Simulation summary

When V2AlC MAX phase in P63/mmc is calculated with PBEsol+DMFT, the largest persistent d-electron local moment in the paramagnet is 0.114 Bohr magnetons, the maximum instantaneous local moment of a d shell is 1.791 Bohr magnetons and the quasiparticle mass renormalization is 1.215.